| compound | space group | method | Hill shear modulus [GPa] | Young's modulus E in the Hill approximation [GPa] |
|---|---|---|---|---|
| orthorhombic MnCoNi2 | Pmm2 | MEAM (force field) | 72.88 | 192.8 |
| orthorhombic RuSbAs | Pmn21 | PBE | 88.79 | 217.5 |